Calculated properties

Mg6AlGe (P4/mmm) by PET-OMat-S (machine-learned potential) (remark: without LO-TO splitting) -> highest zone-center phonon frequency 261 cm⁻¹
Y2MnCo2 (Immm) by PBEsol -> bulk modulus 97 GPa
Ti8Fe2ZnCd (I4/mmm), +0.75% uniaxial strain along [001] by r2SCAN -> lowest optical phonon at the zone centre (negative if imaginary) 106.7 cm⁻¹
KRh2P2 (I4/mmm) by r2SCAN -> density of states within about 0.2 eV of the Fermi level 0.293 states/eV per atom, Drude plasma energy (mean over directions) 3.522 eV, Drude plasma energy (in the basal plane) 4.257 eV, Drude plasma energy (along c) 0.984 eV, resistivity times mean free path, ρλ (mean over directions) 24.12 10⁻¹⁶ Ω m², resistivity times mean free path, ρλ (in the basal plane) 16.48 10⁻¹⁶ Ω m²
Fe2PtPd (P4/mmm) by r2SCAN -> lattice constant a 3.857 Å, lattice constant c 3.710 Å, density 12.43 g/cm³, mean distance to the nearest neighbour 2.676 Å, shortest distance from Fe to its first shell of neighbours 2.676 Å, longest distance from Fe to its first shell of neighbours 2.727 Å
NaAgHgSiSeTe3 (P1) by r2SCAN -> theoretical smallest direct gap 0.804 eV
ZnO (F-43m), +1.2% uniaxial strain along [001] by r2SCAN -> energy relative to the unstrained cell 0.308 meV/atom, uniaxial stress, positive in tension 0.715 GPa
ordered In0.6Al0.4P (I-4m2) by TASK -> hole mass (harmonic mean over directions) 0.314 m_e
ScAlNAs (R3m) by PET-OMat-S (machine-learned potential) (remark: without LO-TO splitting) -> highest zone-center phonon frequency 630 cm⁻¹
TaRhNiCu (I-4m2) by WC -> density of states within about 0.2 eV of the Fermi level 0.461 states/eV per atom, mean Fermi velocity 4.639 10⁵ m/s
HfCuPtPd (Pmmm) by HSE06 (remark: doubtful: it includes the strain energy of another functional's geometry) -> formation energy -0.72 eV per atom
TiAu2Zn (I4/mmm), cell parameters taken from TiPd2Zn by HSE06 -> theoretical band gap 0.00 eV
TiV (Pm-3m) by HSE06 (remark: not the ground state; doubtful: it includes the strain energy of another functional's geometry) -> formation energy 0.24 eV per atom
NbW2S4 (C2/m) by r2SCAN -> formation energy -0.75 eV per atom
Y2Ni2Ga (Immm) by SevenNet-l3i5 (machine-learned potential) -> formation energy -0.59 eV per atom
methane (I-43m), at p = 2 GPa by r2SCAN+D3(BJ) (remark: without LO-TO splitting) -> highest zone-center phonon frequency 3181 cm⁻¹
B2 CoFe, -3% biaxial strain parallel to (111) by PBEsol -> lowest optical phonon at the zone centre (negative if imaginary) 243.8 cm⁻¹
CdSiBr6 (R-3) by r2SCAN (remark: doubtful) -> hole mass (harmonic mean over directions) 1.415 m_e
SnSTe (R-3m) by HSE06+D3(BJ) -> formation energy -0.29 eV per atom
TaAlB (Cmcm) by vdW-DF2 -> theoretical band gap 0.00 eV
Y2ScAu3O6 (C2/m) by DD-r2SCANH -> theoretical band gap 3.97 eV
Cd2Zn3Se5 (Imm2) by PBEsol -> lowest optical phonon at the zone centre (negative if imaginary) 39.22 cm⁻¹, mean lattice thermal conductivity at 300 K 6.147 W/(m K), mean lattice thermal conductivity at 300 K with a single isotope of each element 6.260 W/(m K)
TaNbPt2S6Se2 (Cm), -4.5% biaxial strain in the (001) plane by r2SCAN+D3(BJ) -> volume 18.3 Å³ per atom
Nb4AgPd (Cmmm) by N12 -> density of states within about 0.4 eV of the Fermi level 0.717 states/eV per atom, energy of mixing from Nb2Pd and Nb2Ag in the Fmmm structure -0.981 meV/atom